Simulation summary

Q: What does HISS give for an O vacancy near the interface of SiO2 on 4H-SiC(11-20) (0.6 Å into the amorphous SiO2 from interface 2, at a site bonded to 1 C + 1 Si) (remark: one site in one model; shallow levels aren't counted)?
A: The lowest-formation-energy charge state with the Fermi level at the valence band edge of 4H-SiC is 1 e and the stable charge q for a Fermi energy at the 4H-SiC conduction-band edge is 0.00 e.